Calculated properties

Compound, Case, Functional, Remark, Electric quadrupole coupling constant C_Q of the O-17 nucleus [MHz]
InGaZnO₄ in the amorphous state, "O atom (bonded to 2 In and 1 Zn; 3.20 Å from the defect) at interstitial H (charge +1; as a hydroxyl; nearest metals In at 2.5 Å, In at 2.7 Å, In at 2.7 Å, Ga at 2.7 Å and Ga at 2.8 Å)", LAK on r²SCAN geometries, such values missed their lab check; a learned potential made the glass, 5.61